Computed values

PET-OMAD-S (machine-learned potential) gives HfNbTi2C4 in Pmm2 an incompressibility of 251 GPa.